Simulation summary

| formula | symmetry | case | theory | remark | result |
|---|---|---|---|---|---|
| Mg-Ag compound MgAg₃ | P6₃/mmc, No. 194 | (0001)-oriented surface, 9.5 Å thick film | AM05 | - | calculated energy gap 0.00 eV |
| TaCs₂SI₅ | I4mm, No. 107 | P_S defect, 1 in every 4 substituted | DFT (r2SCAN) | - | net spin magnetic moment per cell 1.001 μ_B; maximum site-projected spin moment 0.230 μ_B |
| magnesium lanthanum tin germanide (Mg₂LaSnGe) | I4mm, No. 107 | (100)-oriented surface, 8.8 Å thick film | DFT (PBEsol) | - | average nearest-neighbor distance ⟨dNN⟩ 2.801 Å; separation of the film's two opposite outermost atomic planes 7.379 Å; separation of the closest pair of atoms 2.639 Å |
| HfTa2VC3 | R3m | neutral Ta vacancy (site 1 of 2), 28-atom cell, from the pure elements | hybrid DFT (HSE06) | doubtful: it includes the strain energy of another functional's geometry | formation energy E_f 4.34 eV |